Calculations on the reaction BuNH2 → C4H10N* + H* (by N-H scission, opening one of the surface's Si-O bonds; BuNH2 = butylamine) on methylated a-SiO2 representing SiOCH, with surface densities of 2.8 nm⁻² for Si-CH3 and 1.4 nm⁻² for OH (1.45 nm² surface unit cell) with rev-vdW-DF2//r2SCAN+rVV10 (remark: r2SCAN+rVV10 missed its lab check on barriers; a lower path may exist; one patch of a glass that a learned potential made; the slab may have a lower form) yield an activation barrier relative to the adsorbed state of 1.49 eV and a ΔE_TS (vs. separated reactants) of 0.46 eV.

Calculations on the reaction H* + H* → H2(g) (recombinative desorption) at two bonded surface atoms (Ga-H and N-H) on otherwise unpassivated GaN(10-10) surface (surface cell area 1.32 nm²) with r2SCAN+rVV10 (remark: this method missed its lab check on barriers) yield an energy barrier of 2.47 eV and a reverse barrier from the adsorbed products of 0.70 eV.

With RPBE//r2SCAN+rVV10, we obtain for the etch step (*Si)SiCl3 + *Si-Cl → *Si-*Si + SiCl4(g), where the two that stay were already bonded before the step (SiCl4 leaving, with a neighbour's Cl; once the site has reacted with 2 HCl) on (2×1)-reconstructed Si(100) carrying one Cl on every dimer atom (surface unit cell of 1.18 nm²) (remark: r2SCAN+rVV10 missed its lab check on barriers; includes the strain of a crowded layer) a reaction barrier of 0.73 eV and a reverse barrier from the adsorbed products of 1.19 eV.

With optB88-vdW//r2SCAN+rVV10, we obtain for the reaction CH3S* + H* → MeSH at a full inhibitor layer of methanethiol (bound by MeSH + OH* → CH3S* + H2O; 3.3 per nm²) on amorphous HfO2 with 6.7 OH per nm² (1.19 nm² cell) (remark: r2SCAN+rVV10 missed its lab check on layers' densities and losses; an unconfirmed saddle; one patch of a glass that a learned potential made) an energy barrier of 0.72 eV.

With HSE06-D3(BJ)//r2SCAN+rVV10 with a ωB97M-V cluster correction, we obtain for the etch step (*N)2(*NH)Si(OH) + HCl(g) → (*N)2(*NH)SiCl + H2O(g) (HCl replacing OH) on β-Si3N4(0001) slab capped with 6.0 OH/nm² and 6.0 NH/nm² (1.50 nm² supercell) (remark: r2SCAN+rVV10 missed its lab check on barriers; a lower path may exist; the surface is metastable, as it has a lower form) an E_a (from the adsorbed state) of 1.86 eV, a transition state energy E_TS referenced to the free reactants of 1.56 eV and a reverse barrier from the adsorbed products of 1.70 eV.

Calculations on the reaction C4H9S* → C4H9* + S* at a full inhibitor layer of butanethiol (bound by BuSH → C4H9S* + ½ H2; 5.9 per nm²) on clean (110) surface of molybdenum (1.54 nm² surface unit cell) with r2SCAN+rVV10 (remark: this method missed its lab check on layers' densities and losses; a structure isn't fully relaxed) yield an energy barrier of 0.89 eV.

Calculations on the reaction SiH2Cl2(g) → SiH2Cl* + Cl* (dissociative adsorption; SiH2Cl goes to the Ge atom and Cl to the Si atom) at two bonded surface atoms (bare Si and bare Ge) on otherwise H-covered Si(110) (1.25 nm² cell) with HSE06-D3(BJ)//r2SCAN+rVV10 with a ωB97M-V cluster correction (remark: r2SCAN+rVV10 missed its lab check on barriers) yield an E_a from the adsorbed state of 0.23 eV, a relative energy of the transition state (zero = separated reactants) of -0.26 eV, a reverse barrier of 1.93 eV and a ΔE‡_overall, largest rise from any state to a subsequent one of 0.23 eV.

With RPBE//r2SCAN+rVV10, we obtain for the reaction Si(nBu)(OH)3 → Si(nBu)(OH)2* + OH* (Si(nBu)(OH)3 = butyltrihydroxysilane) on bare Ru(0001) (1.01 nm² cell) (remark: r2SCAN+rVV10 missed its lab check on barriers) an activation barrier relative to the adsorbed state of 0.63 eV and a ΔE_TS (vs. separated reactants) of 0.87 eV.

With r2SCAN+rVV10, we obtain for the reaction N-H* + Hf(MeCp)2Me2 → N-Hf(MeCp)2Me* + CH4 (with that N pulled off the surface in the product's settled form, so that the unit has no bond to the surface; Hf(MeCp)2Me2 = dimethylbis(methylcyclopentadienyl)hafnium) on AlN(0001) surface terminated by NH2 on three quarters of the top Al and by NH3 on the remaining quarter (1.00 nm² surface unit cell) (remark: this method missed its lab check on barriers; the polar slab has an unscreened field; the saddle covers only part of the step) an activation barrier relative to the adsorbed state of 2.15 eV and a ΔE_TS (vs. separated reactants) of 1.41 eV.

With HSE06-D3(BJ)//r2SCAN+rVV10, we obtain for the reaction Mo(NMe2)4 → Mo(NMe2)3* + NMe2* (with one of the surface's OH2 pulled off it and onto the Mo in the product's settled form; Mo(NMe2)4 = tetrakis(dimethylamido)molybdenum) on a-Ta2O5 (4.7 OH/nm²) (1.27 nm² surface unit cell) (remark: r2SCAN+rVV10 missed its lab check on barriers; from a constrained structure, not a true saddle; one patch of a glass that a learned potential made; the slab has a lower form) an activation barrier relative to the adsorbed state of 0.00 eV and a ΔE_TS (vs. separated reactants) of -1.53 eV.

With rev-vdW-DF2//r2SCAN+rVV10, we obtain for the reaction O-H* + SiH3Me → O-SiH2Me* + H2 (SiH3Me = methylsilane) on a-Al2O3 (7.2 OH/nm²) (1.11 nm² surface unit cell) (remark: r2SCAN+rVV10 missed its lab check on barriers; a higher saddle may lie on the way; includes a surface proton's move; one patch of a glass that a learned potential made; other bonds change too; the slab has a lower form) an activation barrier relative to the adsorbed state of 0.79 eV.

With r2SCAN+rVV10, we obtain for the reaction O-Mg(C5H5)* + H2O → O-Mg(OH)* + CpH (co-reactant's ligand exchange; following O-H* + MgCp2 → O-Mg(C5H5)* + CpH; the grafted Mg is bonded to one O and two OH of the surface) on hydroxylated MgO(111) bearing 13.1 bridging OH groups per nm² (surface cell area 0.91 nm²) (remark: this method missed its lab check on barriers; a lower path may exist) an E_a from the adsorbed state of 1.03 eV, a relative energy of the transition state (zero = separated reactants) of 0.24 eV, a reverse barrier from the adsorbed products of 0.25 eV and an energetic span of the reaction path, desorption included (largest rise from any state to a later one) of 1.15 eV.

Calculations on the reaction C (adatom) + Si (top layer) → C (top layer) + Si (adatom) (an adatom's exchange into the top layer) on clean Si(001)-2×1, strained by −1.5% in its plane (2.29 nm² cell) with rev-vdW-DF2//r2SCAN+rVV10 (remark: not checked against measurements) yield an energy barrier of 0.94 eV and a reverse barrier of 1.48 eV.

Calculations on the reaction O-H* + O-Hf(C5H5)(NMe2)2* → (O)2Hf(C5H5)(NMe2)* + HNMe2 (later ligand exchange; following O-H* + HfCp(NMe2)3 → O-Hf(C5H5)(NMe2)2* + HNMe2; the grafted Hf is bonded to one O and one OH of the surface) on hydroxylated h-La2O3(0001) with 10.0 OH/nm² (surface cell area 1.20 nm²) with r2SCAN+rVV10 (remark: this method missed its lab check on barriers) yield an energy barrier of 0.24 eV, a reverse barrier from the adsorbed products of 0.40 eV and an energetic span of the reaction path, desorption included (largest rise from any state to a later one) of 0.66 eV.

With RPBE//r2SCAN+rVV10, we obtain for the reaction SiH4(g) → SiH3* + H* (dissociative adsorption; SiH3 goes to the Ge atom and H to the Ga atom) at the two atoms of one dimer (bare Ge and bare Ga) on adsorbate-free Ge(001)-(2×1) (surface cell area 2.56 nm²) (remark: r2SCAN+rVV10 missed its lab check on barriers) an E_a from the adsorbed state of 0.77 eV, a relative energy of the transition state (zero = separated reactants) of 0.89 eV, a reverse barrier of 1.25 eV and a ΔE‡_overall, largest rise from any state to a subsequent one of 0.89 eV.